Task: estimate the r2SCAN on r2SCAN+rVV10 geometries result for an N atom (in C8H25N4Ti, which has no bond to the surface; bonded to 2 C and Ti; one of 3 alike) of reacted Ti(NMe2)4 (turned into C8H25N4Ti (with H from the slab, with no bond to the surface)) on H/Ru(0001) (1 ML, fcc hollow) (adsorption density 0.99 nm⁻²) (remark: other products may be lower; the hole is probably overscreened in this small cell; a charge-transfer final state, so the main line may lie higher).
Answer: final-state Bader charge of N, including the core-hole charge -1.21 e and ΔN_Bader of the adsorbate (core-hole state minus ground state, overestimates charge transfer) 0.75

Q: What does r2SCAN on r2SCAN+rVV10 geometries give for an N atom (bonded to 2 C and Si, and to Si of the surface) of intact adsorbed SiMe3(NEt2) on dried non-crystalline SiO2 with strained, surface-exposed Si and free OH at an areal density of 1.4 nm⁻² (adsorption density 0.69 nm⁻²) (remark: one small patch, and a learned potential made the glass; the surface is metastable, as it has a lower form)?
A: The Bader atomic charge q(N) in the electronic ground state is -1.56 e, the final-state Bader charge of N, including the core-hole charge is -1.35 e and the ΔN_Bader of the adsorbate (core-hole state minus ground state, overestimates charge transfer) is 0.14.

Task: estimate the r2SCAN on r2SCAN+rVV10 geometries result for a surface N atom (bonded to 2 H and Si, and to Mo of the adsorbate; donating an H bond to N; level with the adsorbate-free surface's top heavy atom) beside the adsorbed product of the step Mo(CO)6 → Mo(CO)5* + CO on NH2/NH-terminated β-Si3N4(0001) with 6.0 NH2 nm⁻² and 6.0 NH nm⁻² (adsorption density 0.67 nm⁻²) (remark: the product may have lower forms).
Answer: Bader atomic charge q(N) in the electronic ground state -1.61 e and final-state Bader charge of N, including the core-hole charge -1.46 e

Q: What does r2SCAN on r2SCAN+rVV10 geometries give for an N atom (bonded to 2 C and Hf) of intact adsorbed Hf(NMe2)4 on bare TiN(100) surface (adsorption density 0.86 nm⁻²) (remark: the hole is probably overscreened in this small cell; a charge-transfer final state, so the main line may lie higher)?
A: The final-state Bader charge of N, including the core-hole charge is -1.19 e and the ΔN_Bader of the adsorbate (core-hole state minus ground state, overestimates charge transfer) is 0.73.

Task: estimate the r2SCAN on r2SCAN+rVV10 geometries result for an N atom (bonded to 3 H, and to Ru of the surface) of intact adsorbed NH3 on bare RuAl(110) surface (adsorption density 1.00 nm⁻²).
Answer: Bader atomic charge q(N) in the electronic ground state -1.19 e, final-state Bader charge of N, including the core-hole charge -1.37 e and ΔN_Bader of the adsorbate (core-hole state minus ground state, overestimates charge transfer) 0.47

Q: What does r2SCAN on r2SCAN+rVV10 geometries give for an N atom (bonded to 2 H, and to 2 Ir of the surface) of intact adsorbed NH2 on Ir(111)-(2×2)-O (θ = 1/4, fcc sites) (adsorption density 0.98 nm⁻²)?
A: The Bader atomic charge q(N) in the electronic ground state is -1.08 e, the final-state Bader charge of N, including the core-hole charge is -1.17 e and the ΔN_Bader of the adsorbate (core-hole state minus ground state, overestimates charge transfer) is 0.69.

Q: What does r2SCAN on r2SCAN+rVV10 geometries give for an N atom (bonded to 2 C and Sb; one of 3 alike) of gaseous tris(dimethylamido)antimony (Sb(NMe2)3) (free gas-phase molecule)?
A: The Bader atomic charge q(N) in the electronic ground state is -1.30 e and the final-state Bader charge of N, including the core-hole charge is -1.20 e.

Q: What does r2SCAN on r2SCAN+rVV10 geometries give for an N atom (bonded to 2 C and Si; one of 3 alike) of intact adsorbed SiH(NMe2)3 on Cu(111) (clean surface) (adsorption density 1.14 nm⁻²) (remark: the hole is probably overscreened in this small cell)?
A: The final-state Bader charge of N, including the core-hole charge is -1.34 e and the ΔN_Bader of the adsorbate (core-hole state minus ground state, overestimates charge transfer) is 0.42.

Task: estimate the r2SCAN result for interstitial H next to interstitial H in Si2N2O (space group Cmc21) (charge 0, atom: N with 3 Si at 1.71 to 1.72 Å, 4.5 Å from the defect).
Answer: ground-state q_Bader(N) -2.31 e and Bader charge difference Δq of N (defective minus pristine crystal) 0.00 e

Task: estimate the r2SCAN on r2SCAN+rVV10 geometries result for an N atom (bonded to 2 H and C, and to Hf of the surface) of intact adsorbed aniline on amorphous HfO2 with 6.7 F per nm² (coverage 0.84 per nm²) (remark: one small patch, and a learned potential made the glass; the surface is metastable, as it has a lower form).
Answer: Bader atomic charge q(N) in the electronic ground state -1.27 e, final-state Bader charge of N, including the core-hole charge -1.25 e and ΔN_Bader of the adsorbate (core-hole state minus ground state, overestimates charge transfer) 0.14

Q: What does r2SCAN on r2SCAN+rVV10 geometries give for an N atom (bonded to 2 C and Zr; one of 4 alike) of gaseous tetrakis(dimethylamido)zirconium (Zr(NMe2)4) (free gas-phase molecule)?
A: The Bader atomic charge q(N) in the electronic ground state is -1.30 e and the final-state Bader charge of N, including the core-hole charge is -1.21 e.

Task: estimate the r2SCAN (VASP) result for As-site N at the (111) ISF in cubic gallium arsenide (GaAs) (space group F-43m) (net charge 0 e).
Answer: Bader charge on N at the site closest to the fault plane -1.4 e, closest nitrogen–gallium contact at the position nearest the plane of the fault 2.073 Å, off-center displacement of N at the site closest to the fault plane 0.01 Å, nitrogen Bader net charge away from the fault (bulk-like site) -1.4 e, minimum N–Ga distance far from the fault plane 2.075 Å and off-center displacement of N far from the fault 0.00 Å

Q: What does r2SCAN on r2SCAN+rVV10 geometries give for an N atom (in C9H17HfN2; bonded to 2 C and Hf, and to Si of the surface) of the adsorbed product of the step HfCp(NMe2)3 → Hf(C5H5)(NMe2)2* + NMe2* on adsorbate-free Si(100) with buckled Si-Si dimers in a p(2×2) arrangement (adsorption density 0.85 nm⁻²) (remark: the product may have lower forms)?
A: The Bader atomic charge q(N) in the electronic ground state is -1.51 e, the final-state Bader charge of N, including the core-hole charge is -1.34 e and the ΔN_Bader of the adsorbate (core-hole state minus ground state, overestimates charge transfer) is 0.26.

Task: estimate the r2SCAN result for an N atom (bonded to 6 Ti at 2.10 to 2.12 Å; 4.3 Å into the electrode from the electrode's outer plane) in a stack of a-ZrO2 between two TiN(001) contacts (5.2 extra O/nm²) (remark: one small model of the interface).
Answer: net atomic charge of N from Bader analysis of the ground state -1.85 e

Q: What does r2SCAN on r2SCAN+rVV10 geometries give for an N atom (bonded to H and 2 Si, and to Al of the surface) of intact adsorbed SiMe3(NHSiMe3) on bare (0001) surface of α-Al2O3 (adsorption density 0.73 nm⁻²)?
A: The Bader atomic charge q(N) in the electronic ground state is -2.00 e, the final-state Bader charge of N, including the core-hole charge is -1.59 e and the ΔN_Bader of the adsorbate (core-hole state minus ground state, overestimates charge transfer) is 0.12.

Task: estimate the r2SCAN result for an excess nitrogen atom in a-WSi2 (in one cell, at the highest saddle of the easiest endless path, with nearby atoms Si 1.79, Si 1.85, Si 1.99, W 2.35 Å away) (remark: a learned potential made the glass).
Answer: partial charge on nitrogen from Bader analysis -2.13 e, partial atomic volume Ω_N (rough estimate) 7.3 Å3 and largest shift in a host atom's position (one silicon atom) 0.89 Å